First-principles data

r2SCAN molecular dynamics predicts that one impact of a neutral 35 eV Ar atom on uncovered TiN(100) substrate (normal incidence, aimed at a point 0.1 Å from the middle of the widest gap between the top atoms, trajectory passing 1.40 Å and 1.58 Å from two topmost N atoms, slab at 0 K) (remark: one trajectory, not a mean) has an Ar projectile depth at deepest penetration (from the topmost host atom, positive downward) of 0.24 Å, a minimum projectile–N separation during the impact of 1.84 Å, a minimum projectile–Ti separation during the impact of 1.73 Å, a maximum Ti recoil energy in the slab of 5.98 eV and a maximum N recoil energy in the slab of 3.74 eV. r2SCAN molecular dynamics predicts that one impact of a neutral 25 eV Ar atom on Cl/Si(100)-(2×1) at 1 ML, one Cl on every dimer atom, with 6.8 per nm² of the Cl exchanged for F (perpendicular incidence, target point 0.1 Å from the highest Si, line 0.59 Å from F lying 1.5 Å above the top and 0.10 Å from Si lying at the top, substrate at 0 K) (remark: one trajectory, not a mean) has an Ar projectile depth at deepest penetration (from the topmost host atom, positive downward) of -0.94 Å, a minimum projectile–F separation during the impact of 1.58 Å, a minimum projectile–Si separation during the impact of 2.21 Å, a maximum Si recoil energy in the slab of 7.07 eV and a maximum F recoil energy in the slab of 14.49 eV.